DFT results

According to HSE06 hybrid DFT, triclinic scandium sulfide Sc₂S₃ (space group P1̄, No. 2) has an electronic permittivity of 6.34, a refractive index of 2.52, a birefringence of 0.107, a reflectance below the gap of 0.186 and an electronic polarisability of 16.4 Å³ per formula unit.
At the r2SCAN meta-GGA level, tetragonal intermetallic ZrIn₂ (space group I4₁/amd, No. 141) shows a rms displacement along one axis at 0 K (Zr) of 0.038 Å and a rms displacement along one axis at 0 K (In) of 0.038 Å.
At the r2SCAN meta-GGA level, trigonal copper gallium aluminum oxide Cu₂GaAlO₄ (space group P3̄m1, No. 164) (at 600 K) shows a lattice thermal conductivity within one 100 nm grain (a) of 9.7 W/(m K), a lattice thermal conductivity within one 100 nm grain (b) of 9.7 W/(m K) and a lattice thermal conductivity within one 100 nm grain (c) of 10 W/(m K).
At the r2SCAN + SOC level, rhombohedral AlAsGaSb (space group R3m, No. 160) (remark: The undoped crystal's own electrons and holes change the coefficient by 10 μV/K or more up to 10¹⁹ per cm³ at 300 K, up to 10¹⁹ at 600 K and up to 10²⁰ at 900 K, and the second set's often at heavier doping and lower temperature too. Those values, of which some even have their sign reversed, hang on the gap, and on giving electrons and holes the same relaxation time. r2SCAN usually makes a gap too narrow. HSE06 gives these bands a gap of 0.04 eV) shows a undoped Seebeck coefficient (300 K) of -23 μV/K, a undoped Seebeck coefficient (600 K) of -35 μV/K and a undoped Seebeck coefficient (900 K) of -38 μV/K.
According to r2SCAN+rVV10, tetragonal AmBrO (space group P4/nmm, No. 129) (at 300 K) has a lattice thermal conductivity within one 100 nm grain (a) of 5.6 W/(m K), a lattice thermal conductivity within one 100 nm grain (b) of 5.6 W/(m K) and a lattice thermal conductivity within one 100 nm grain (c) of 0.67 W/(m K).
According to r2SCAN+rVV10 and r2SCAN, CdSnAsP (space group Cc) has a largest longitudinal e of 0.09 C/m², a largest longitudinal d of 1.0 pC/N, a largest shear d of 3.1 pC/N, a size of hydrostatic d of 0.5 pC/N, a largest longitudinal g of 7.9 mV m/N and a largest thickness coupling k2 of 0.1 %.
According to HSE06 + SOC, electrons in monoclinic CaO₁₀S₃ (space group P2₁/c, No. 14) has a Seebeck coefficient at 600 K (doping 1e+18 per cm³) of -562 μV/K, a Seebeck coefficient at 600 K (doping 1e+19 per cm³) of -365 μV/K, a Seebeck coefficient at 600 K (doping 1e+20 per cm³) of -177 μV/K and a Seebeck coefficient at 600 K (doping 1e+21 per cm³) of -27 μV/K.
Experiment gives GaSb (zincblende, F-43m) a zone-centre LO phonon of 236 cm⁻¹ (298 K) and a Debye temperature of 266 K (300 K). According to r2SCAN+rVV10, 2H-GaSb has a highest phonon frequency of 235 cm-1, a highest longitudinal phonon frequency at gamma of 235 cm-1, a mean phonon frequency of 148 cm-1, a Debye temperature of the mean phonon frequency of 283 K, a widest phonon gap of 27 cm-1 and a zero point energy of 27.5 meV/atom.